We ran SCAN on a two-dimensional structure of ordered W0.5Mo0.5O3 (remark: doubtful) and found that its electron affinity χ is 7.57 eV.
When Ru4Pt [P-3m1] (-3% biaxial strain in the (0001) plane, other dimensions held) is calculated with PET-OMat-S (machine-learned potential), the strain energy Es is 60.44 meV atom⁻¹ and the avg. in-plane stress (+ = tension) is -25.22 GPa.